Simulation summary

When the gas-phase ion-pair formation e⁻ + PbBr3 → PbBr2⁺ + Br⁻ + e⁻ is calculated with B2GP-PLYP-D3(BJ)//ωB97X-D3(BJ) (remark: not checked against measurements), the thermodynamic threshold (T = 0 K) is 6.89 eV. We ran PBE0-D3(BJ)//ωB97X-D3(BJ) on the gas-phase dissociative electron attachment e⁻ + Al(tBu)Cl2 → AlCl2 + tBu⁻ (remark: not checked against measurements) and found that its thermodynamic threshold (T = 0 K) is 3.05 eV. When a single adatom of Au at a step of type A (square microfacet) on Ni(111) is calculated with r2SCAN+rVV10, the total-energy difference, adatom at the base of the step minus adatom on the terrace is -0.724 eV. We ran optB88-vdW//rev-vdW-DF2 on SiIOC(CH3)(CHC(CH3)(O)) adsorbed on Si-terminated MnP-type RhSi(011) (axes b < a < c) (remark: the same calculation in rev-vdW-DF2 missed its lab check) and found that its E_f vs. CH4(g), H2O(g), SiH4(g), HI(g) and H2(g) is 0.85 eV. When gaseous Ru(CO)(CNMe) (name: carbonyl(methyl isocyanide)ruthenium) is calculated with ωB97M-V//ωB97X-D3(BJ) (remark: a ground state's spin is unsure), the change in cation energy upon geometry optimization from the neutral structure is -0.46 eV and the anion relaxation energy (E_relaxed − E_neutral geometry) is -0.39 eV. We ran RPBE//rev-vdW-DF2 on the reaction Mo(CH2CHCH2)Cp(CO)* → Mo(CH2CHCH2)(Cp)* + CO* on Mo(110) (remark: this method puts whole depositions too far uphill) and found that its ΔE of reaction with adsorbates at infinite separation is 0.22 eV. When an O atom (bonded to 2 In and 2 Zn; 3.28 Å from the defect) at interstitial H (charge -1; as H on metal; nearest metals Zn at 1.6 Å, Zn at 1.7 Å, In at 3.0 Å, Zn at 3.3 Å and In at 3.4 Å) in amorphous indium-zinc oxide (2:1 In:Zn) is calculated with r²SCAN (remark: not checked against measurements; a learned potential made the glass; usually not the lowest form at this charge; without the cell's charged background, about 0.2 eV higher per unit of positive charge; with the core hole its sign may differ), the O 1s XPS binding energy shift (initial-state approximation) referenced to the mean of all O sites in the defect-free film is 0.03 eV and the O 1s BE shift (initial state only, same atom, defective minus pristine) is 0.07 eV. We ran r2SCAN+rVV10 on hexagonal AlN (layered, basal planes fixed flat) with site occupancies of 4.17% Mg (cation) and 4.17% O (anion) (cell and ions relaxed to zero stress, single Al46Mg2N46O2 SQS cell) and found that its mean Al charge state from Bader partitioning, positive for electron loss is 2.53 e, its mean Mg charge state from Bader partitioning, positive for electron loss is 1.71 e, its mean N charge state from Bader partitioning, positive for electron loss is -2.53 e and its mean O charge state from Bader partitioning, positive for electron loss is -1.79 e. When the gas-phase dissociative electron attachment e⁻ + TiCpF2 → TiF2⁻ + Cp is calculated with r2SCAN-D4//ωB97X-D3(BJ) (remark: not checked against measurements), the thermodynamic threshold (T = 0 K) is 3.28 eV. When Sc-doped polar orthorhombic Hf0.5Zr0.5O2 (Pca2₁) with Sc on 18.8% of cation sites and charge-compensating vacancies on 4.69% of O sites (σ = 0, Hf13Zr13Sc6O61 SQS (one configuration), monodomain, direction 1 = longest axis, direction 3 = +P defined from the fluorite structure) is calculated with r2SCAN+rVV10 (remark: not checked against measurements; the polar phase is strongly distorted; a more distorted form of the stress-free polar phase is lower), the elastic constant C11 is 338 GPa, the elastic constant C22 is 407 GPa, the elastic constant C33 is 416 GPa, the elastic constant C23 is 134 GPa, the elastic constant C13 is 106 GPa and the elastic constant C12 is 135 GPa. When the Langmuir–Hinshelwood step ZnCl(a) + H(a) → Zn(a) + HCl(a) on the (110) face of W is calculated with harmonic transition-state theory on RPBE//rev-vdW-DF2 (remark: no saddle was found on the path), the log10 of the forward rate constant in s⁻¹ at 200 °C, per site at unit coverages is -4.7, the log10 of the forward rate constant in s⁻¹ at 300 °C, per site at unit coverages is -1.3, the log10 of the forward rate constant in s⁻¹ at 400 °C, per site at unit coverages is 1.2 and the common logarithm of the rate constant of the back reaction in s⁻¹ per site, at 300 °C and unit coverages is 13.1. We ran r²SCAN on an O atom (neighbours Zn at 1.99 Å (which has 4 O), Zn at 2.02 Å (4 O), Zn at 2.07 Å (4 O), In at 2.25 Å (5 O); 3.0 Å from the defect) at an O vacancy (charge +1; the missing O was bonded to 2 In and 1 Zn; nearest metals Zn at 1.7 Å, In at 1.8 Å, In at 2.3 Å, In at 3.3 Å and Zn at 3.6 Å) in amorphous indium-zinc oxide (1:2 In:Zn) (remark: a learned potential made the glass; this form is never the stable one in HSE06) and found that its s contribution to the local spin moment in the PAW sphere is 0.005 electrons and its α minus β p-electron population in the atom's PAW sphere is 0.078 electrons. When an O atom (bonded to H and C, and to Rh of the surface; donating an H bond to O) of intact adsorbed hexafluoroacetylacetone (enol) on bare Rh(111) (coverage 1.01 per nm²) is calculated with RPBE ΔSCF on r2SCAN+rVV10 geometries (remark: its lab check passed, but had no case like this), the O 1s core-level binding energy (CLBE, Fermi-level reference, aligned to one measured peak) is 532.29 eV. We ran PBE0-D3(BJ) on gaseous PCl2 and found that its electric dipole moment is 0.57 D, its E_HOMO is -6.64 eV, its calculated frontier orbital energy gap is 3.46 eV, its ZPE is 7.6 kJ mol⁻¹, its absolute entropy at 298 K (standard state) is 287 J/(mol K) and its harmonic vibrational frequency of the most intense IR band is 524 1/cm. We ran rev-vdW-DF2 on the reaction AlH(CH3)F* → AlH(CH3)* + F* on Al-terminated γ-TiAl(110) (remark: this method missed its lab check) and found that its activation barrier relative to the adsorbed reactant is 0.50 eV and its apparent activation barrier, referenced to the gas-phase reactant is -1.36 eV. When a pair of neutral H and La atoms in vacuum (spin-polarized (unrestricted), lowest state found) is calculated with scalar-relativistic r2SCAN, the net number of unpaired spins at a separation of 0.15 Å is 0.00, the net number of unpaired spins at a separation of 0.2 Å is 0.00, the net number of unpaired spins at a separation of 0.25 Å is 0.00, the net number of unpaired spins at a separation of 0.3 Å is 0.00, the net number of unpaired spins at a separation of 0.35 Å is 0.00 and the net number of unpaired spins at a separation of 0.4 Å is 0.00.